Computed values

DFT-r2SCAN predicts that RuPd3As2 (Ibam) has a volume of 15.9 Å³/atom.
DFT-r2SCAN predicts that cubic LaIrSi (P2<sub>1</sub>3) has an interband ε2 (3 eV) of 12 and an interband ε2 (5 eV) of 8.1.
DFT-r2SCAN predicts that LaNi2Ga (Pmmn) has an energy of formation of -0.50 eV/atom.
DFT-r2SCAN predicts that tetragonal Ni<sub>6</sub>GeS<sub>2</sub> (I4mm) has a mean Bader charge (Ni) of 0.18 e, a mean Bader charge (Ge) of 0.21 e and a mean Bader charge (S) of -0.63 e.
DFT-r2SCAN gives tetragonal CeThSn<sub>6</sub> (P4/mmm) a mean Bader basin volume (Ce) of 21.9 Å³, a mean Bader basin volume (Th) of 24.3 Å³ and a mean Bader basin volume (Sn) of 27.8 Å³.
r²SCAN+rVV10 predicts that C8H12Cl4FeN6 (P-1) has a mean electron mass of 13.00 m_e.
DFT-r2SCAN predicts that hexagonal MoPdP<sub>2</sub> (P6<sub>3</sub>/mmc) has a states at the Fermi level of 0.24 per eV per atom.
DFT-r2SCAN predicts that monoclinic Mg<sub>8</sub>IrAu<sub>2</sub> (C2/m) has a mean Bader basin volume (Mg) of 7.1 Å³, a mean Bader basin volume (Ir) of 57.0 Å³ and a mean Bader basin volume (Au) of 47.2 Å³.
DFT-r2SCAN predicts that KCd2Zn2P3 (R-3m) has a theoretical least direct gap of 0.79 eV.
DFT-r2SCAN gives SrMgB12 (P4/mmm) a distance to the next valence band of 0.11 eV.
r²SCAN+U predicts that monoclinic Cs<sub>5</sub>RbZnFeO<sub>5</sub> (Cm) has a hole mass (at 5° from the normal to the bc plane) of 21 m_e and a hole mass (at 5° from c) of 42 m_e.
DFT-r2SCAN gives BiRuSbO6 (P-31c) an energy above hull of 69 meV/atom, a cohesive energy of 4.47 eV/atom, a density of 7.36 g/cm³ and a formation energy with spin-orbit coupling of -1.277 eV/atom.
DFT-r2SCAN gives TaNb2In (P4/mmm) an electrons per atom (filled shells, In 5p) of 2.3 and a band centre from the Fermi level (filled shells, In 5p) of -2.81 eV.
r²SCAN+U gives Ni(VO)2(PO4)2 (P21/c) a quadrupole coupling size (V) of 9.52 MHz, a highest NQR line (V) of 2.03 MHz, a field gradient Vzz (P) of -1.47 ×10²¹ V/m² and a field gradient's asymmetry (P) of 0.96.
r²SCAN+U gives triclinic Fe(SeO<sub>4</sub>)F (P-1) a mean Bader basin volume (Fe) of 7.4 Å³, a mean Bader basin volume (Se) of 8.0 Å³, a mean Bader basin volume (O) of 15.8 Å³ and a mean Bader basin volume (F) of 14.3 Å³.
r²SCAN+rVV10 gives trigonal RbLiTeI<sub>6</sub> (P312) an electrons per atom (filled shells, Rb 4p) of 6.0, a band centre from the valence band top (filled shells, Rb 4p) of -9.79 eV, an electrons per atom (filled shells, Te 5s) of 2.0, a band centre from the valence band top (filled shells, Te 5s) of -11.18 eV, an electrons per atom (filled shells, Te 5p) of 3.2 and an electrons per atom (filled shells, I 5p) of 5.4.